Calculated properties

GaIn₂P₃ (#156) was studied in GFN1-xTB (tight binding), where its GH equals 29.60 GPa, its VRH-averaged elastic modulus E equals 77.85 GPa, its C11 equals 111.5 GPa, its C12 equals 48.95 GPa, its C13 equals 45.59 GPa and its C33 equals 129.2 GPa. CoFeB₂ (#119) was studied in MACE-MPA-0 (machine-learned potential), where its GH equals 144.2 GPa, its VRH-averaged elastic modulus E equals 360.7 GPa, its C11 equals 337.3 GPa, its C12 equals 205.3 GPa, its C13 equals 163.7 GPa and its C33 equals 439.4 GPa. Within DFT-LDA, In₃PAs₂ (#44) (remark: doubtful) is found to have a GH of 27.66 GPa, a VRH-averaged elastic modulus E of 72.40 GPa, a Poisson's ratio νH in the Hill approximation of 0.309, an estimated Vickers hardness (empirical correlation) of 4.177 GPa, a polycrystalline longitudinal sound velocity of 4.284 km/s and an aggregate shear-wave velocity VS of 2.254 km/s. Within GGA-PBE, fluorite zirconium dioxide is found to have a GH of 106.6 GPa, a VRH-averaged elastic modulus E of 278.3 GPa, a C11 of 529.1 GPa, a C12 of 92.42 GPa and a C44 of 63.02 GPa. In experiments on ZrO2 (Fm-3m), the Young's modulus is 200 GPa (cubic, ceramic, 293 K), the C11 is 410 GPa (cubic, single crystal, Y2O3-stabilised, 4-20 wt% Y2O3), the C12 is 110 GPa (cubic, single crystal, Y2O3-stabilised, 4-20 wt% Y2O3) and the C44 is 60 GPa (cubic, single crystal, Y2O3-stabilised, 4-20 wt% Y2O3). In experiments on ZrO2 (phase not stated), the shear modulus is 95 GPa (ceramic, 298 K, dense, CaO-stabilised). SnSi2 (P-3m1) was studied in GFN1-xTB (tight binding), where its GH equals 29.24 GPa, its VRH-averaged elastic modulus E equals 76.78 GPa, its C11 equals 106.0 GPa, its C12 equals 46.26 GPa, its C13 equals 43.91 GPa and its C33 equals 138.4 GPa. germanium was studied in LAK, where its GH equals 52.65 GPa, its VRH-averaged elastic modulus E equals 123.6 GPa, its C11 equals 115.9 GPa, its C12 equals 36.63 GPa and its C44 equals 63.68 GPa. When it is measured, the shear modulus is 52 GPa (300 K), the Young's modulus is 133 GPa (polycrystal, 298 K), the C11 is 129 GPa (cubic, single crystal, 298 K), the C12 is 48.26 GPa (diamond, single crystal, 298 K, adiabatic) and the C44 is 67 GPa (cubic, single crystal, 298 K, adiabatic). Within PET-OMat-S (machine-learned potential), PtNi₄Ge₃ (#6) is found to have a GH of 23.01 GPa and a VRH-averaged elastic modulus E of 65.41 GPa. cubic perovskite BTO was studied in GGA-PBE, where its GH equals 106.2 GPa, its VRH-averaged elastic modulus E equals 261.9 GPa, its C11 equals 281.8 GPa, its C12 equals 104.9 GPa and its C44 equals 119.9 GPa. Experiment gives BaTiO3 (Pm-3m) a Young's modulus of 120 GPa (cubic, ceramic, above Tc), a C11 of 214 GPa (cubic), a C12 of 140 GPa (cubic) and a C44 of 119 GPa (cubic). Experiment gives BaTiO3 (tetragonal, P4mm) a shear modulus of 67 GPa (polycrystal, 293 K, isotropic average from single-crystal data).